Ba2Au5Ga2 (space group P4/mmm)
functional: r2SCAN
ρ: 10.5 g/cm3

Ba4B11O20F (space group Cmc21)
functional: r2SCAN
ρ: 3.83 g/cm3

Sr2MgAg4In3 (space group P-4m2, No. 115)
functional: r2SCAN
ρ: 6.39 g/cm3

AgPtF6 (space group C2/m, No. 12)
functional: r2SCAN
ρ: 5.87 g/cm3

Tl2OsF6 (space group P-3m1)
functional: r2SCAN
ρ: 7.98 g/cm3

Sr5P2 (space group C2/c, No. 15)
functional: r2SCAN+rVV10
ρ: 3.38 g/cm3

Cu4Ge (space group Imma)
functional: r2SCAN
ρ: 8.82 g/cm3

SrSn2O3 (space group Pcca, No. 54)
functional: r2SCAN+rVV10
remark: elastically unstable
ρ: 4.60 g/cm3

PrCu2Sn2 (space group P4/nmm)
functional: r2SCAN
ρ: 7.96 g/cm3

Ag4Te (space group I4/m, No. 87)
functional: r2SCAN
ρ: 9.37 g/cm3

Ca2Pt4InSb3 (space group P-4m2, No. 115)
functional: r2SCAN
ρ: 9.98 g/cm3

LaRh3 (space group P6_3/mmc, No. 194)
functional: r2SCAN
ρ: 10.3 g/cm3